Task: estimate the r2SCAN with spin–orbit coupling result for GeO2 [C2221].
Answer: valence-band spin-splitting energy 1 meV and spin-orbit-induced spin splitting in the conduction band 0.00 meV

Task: estimate the r2SCAN with spin–orbit coupling result for Li2BaSe2 [I4/mmm].
Answer: valence-band spin-splitting energy 0.00 meV, α (VB spin splitting) 0.00 eV Å, spin-orbit-induced spin splitting in the conduction band 0.00 meV and SOC-induced spin-splitting parameter α (conduction band) 0.00 eV Å

Task: estimate the r2SCAN with spin–orbit coupling result for RbAg2PSe2S2 [C2].
Answer: valence-band spin-splitting energy 0.00 meV, α (VB spin splitting) 0.09 eV Å, spin-orbit-induced spin splitting in the conduction band 0.00 meV and SOC-induced spin-splitting parameter α (conduction band) 0.06 eV Å

Q: What does r2SCAN with spin–orbit coupling give for CaAgAsO4 [I-4]?
A: The valence-band spin-splitting energy is 3 meV, the α (VB spin splitting) is 0.05 eV Å and the spin-orbit-induced spin splitting in the conduction band is 0.00 meV.

Task: estimate the r2SCAN with spin–orbit coupling result for Cs4RbH5 [R-3m].
Answer: valence-band spin-splitting energy 0.00 meV, α (VB spin splitting) 0.00 eV Å, spin-orbit-induced spin splitting in the conduction band 0.00 meV and SOC-induced spin-splitting parameter α (conduction band) 0.00 eV Å

Task: estimate the r2SCAN with spin–orbit coupling result for double perovskite Ca2MgTeO6.
Answer: valence-band spin-splitting energy 0.00 meV, α (VB spin splitting) 0.00 eV Å, spin-orbit-induced spin splitting in the conduction band 0.00 meV and SOC-induced spin-splitting parameter α (conduction band) 0.00 eV Å

Task: estimate the r2SCAN with spin–orbit coupling result for PaOTeBr [R3m].
Answer: valence-band spin-splitting energy 0.00 meV and spin-orbit-induced spin splitting in the conduction band 310 meV

Task: estimate the r2SCAN with spin–orbit coupling result for La2O2Te [I4/mmm].
Answer: valence-band spin-splitting energy 0.00 meV, α (VB spin splitting) 0.00 eV Å, spin-orbit-induced spin splitting in the conduction band 0.00 meV and SOC-induced spin-splitting parameter α (conduction band) 0.00 eV Å